Crystal	Case	Functional	Remark	Shortest bond length S-O [Å]	Longest bond length S-O [Å]	Bond length S-C [Å]	Hydrogen-bond length from H to its acceptor (accepted from O) [Å]	Height above the adsorbate-free surface's top heavy atom [Å]
OH/H-terminated Si(100)-(2×1) (one of each per dimer, all OH on the same side of the dimer row)	S atom (in a molecule with no bond to the surface; bonded to 3 O and C; accepting an H bond from O) of intact adsorbed MeSO3H, areal coverage of 0.85 per square nanometer	r²SCAN+rVV10	the surface is metastable, as it has a lower form; at best metastable, as a reacted form is lower	1.44	1.54	1.76	2.55	1.9